Computed values

Compound & Case & Functional & Remark & Result \\
\hline
isolated slab with 6 metal-atom layers built from bulk ferroelectric Pca21 HfO$_2$ in the (001) orientation & c as the polar axis, uptake of 3 H$_2$O per surface plus transfer of 1 H⁺ from the positive to the negative surface, cell area 26 Å² & HSE06 on r²SCAN+rVV10 geometries & not checked against measurements; rough, as the bare film leaves this phase & ΔE per cell for H$_2$O uptake by the bare film (ΔE < 0 is favorable) -5.735 eV \\
isolated slab with 8 metal-atom layers built from bulk ferroelectric Pca21 ZrO$_2$ in the (011) orientation & polar c axis, F⁻ adsorption on the positive face and H⁺ adsorption on the negative face, 1 of each per 38 Å² surface cell & HSE06 on r²SCAN+rVV10 geometries & not checked against measurements; rough, as the bare film leaves this phase & reaction energy relative to the bare film per pair of charges added to the surfaces, with uptake of HF (negative if favorable) -1.161 eV \\
isolated slab with 8 metal-atom layers built from bulk ferroelectric Pca21 Hf$_{0.5}$Zr$_{0.5}$O$_2$ in the (101) orientation & polar axis along c, alternating Hf and Zr planes, 5 H$_2$O adsorbed per 37 Å² surface cell on each side & r²SCAN+rVV10 & this method missed its lab check; includes the effect of the field from its faces' net charge & binding energy per adsorbed H$_2$O relative to the pristine film (negative for favorable binding) -1.323 eV \\